DFT results

Formula; Symmetry; System; Functional; Remark; Substitutional energy [eV]
Mg2CdZn3O6; Cm, no. 8; La_Mg (site 2 of 2), 1 in 6; DFT-r2SCAN; -; -0.16
NbReSi; P31m, no. 157; As_Si (6-fold site), 1 in 9; DFT-r2SCAN; -; 1.24
zinc-blende GaAs; -; Te_As, 1 in 16; DFT-PBEsol; doubtful: it includes the strain energy of another functional's geometry; 0.95
Sc3InGa2N6; P3m1, no. 156; O_N (site 5 of 6), 1 in 24; DFT-PBEsol; -; -2.61
Mg2Zn3Te5; Cm; Ag substituting for Zn (site 3 of 3), 1 in 9; DFT-PBEsol; doubtful; 1.25
InGa5N6; P3m1, no. 156; Si_Ga (site 1 of 5), 1 in 15; DFT (LDA); doubtful: it includes the strain energy of another functional's geometry; -0.31
SnSiGe2; Pm, no. 6; Co_Si (site 1 of 3), 1 in 6; MACE-MPA-0 (machine-learned potential); -; 0.99
Al4As3P; P-43m, no. 215; Ni_Al, 1 in 16; DFT-PBE; doubtful; 2.23
LiScS2; R-3m, no. 166; O_S, 1 in 26; AM05; doubtful: it includes the strain energy of another functional's geometry; -1.97
Cd4Zn2S3Se3; P3m1; I substituting for S (site 2 of 3), 1 in 9; PET-OMAD-S (machine-learned potential); -; 0.83
hexagonal Li3P; P63/mmc; S substituting for P, 1 in 6; PBE+D3(BJ); doubtful: it includes the strain energy of another functional's geometry; -0.69
Sb2Se3; Pnma, no. 62; Cl_Se (3-fold site), 1 in 24; PET-OMAD-S+D3(BJ) (machine-learned potential); -; -0.69
Zn4TeSe3; P-43m, no. 215; In_Zn, 1 in 16; DFT-r2SCAN; doubtful: it includes the strain energy of another functional's geometry; 1.42
Pb3ZrTi2O9; Cmm2, no. 35; Ta_Ti, 1 in 4; DFT-r2SCAN; -; 1.34
CuAu-type InGaAs2; -; Si_Ga, 1 in 8; revPBE+D3(BJ); doubtful: it includes the strain energy of another functional's geometry; 1.28
SiPb; P63mc, no. 186; In_Pb, 1 in 18; DFT-PBE; -; -0.30